Simulation summary

Crystal, Case, Method, Remark, Mole fraction at T(P_vap = 1 Torr)
gaseous CuC10H19N2 in the saturated vapor over solid Cu2(C10H19N2)2 (C10H19N2 has SMILES CC(C)(C)N=C1CCC(C)(C)[N-]1), "molecular solid crystallizing in P21/c, primitive cell containing 2 formula units", rev-vdW-DF2, "this method missed its lab check on differences between like compounds; melting and decomposition are ignored; this method overstates metal-organics' vapor pressures, on average over tenfold; this functional's sublimation energies depend on the pseudopotentials", 5.8e-16